CoAgCu$_{2}$ [No. 25] / r2SCAN+rVV10 / computed band gap 0.00 eV